Computed values

| formula | space group | functional | remark | ΔE_mix vs. Pnma ScPb and Pnma ZrPb [meV per atom] |
|---|---|---|---|---|
| monoclinic Zr7ScPb8 | Cm | optB86b-vdW | doubtful: it includes the strain energy of another functional's geometry | -1.189 |